At the RPBE//rev-vdW-DF2 level, the reaction RhCp(CO)2* → Rh(cyclo[CCHCHCHCH])(CO)2* + H* on Rh(111) precovered with 12.7 H per nm² (surface cell area 1.57 nm²) shows a forward activation barrier from the adsorbed reactant of 1.45 eV, an apparent activation barrier, referenced to the gas-phase reactant of 0.74 eV and a change in transition-state energy from the clean surface, with both energies relative to the gas of 0.98 eV.
At the PBE0-D3(BJ)//ωB97X-D3(BJ) level, the gas-phase dissociative electron attachment e⁻ + RuCpEt(CO)2 → RuCp(CO)2⁻ + C2H5 (remark: not checked against measurements) shows a 0 K thermochemical threshold energy of 0.35 eV.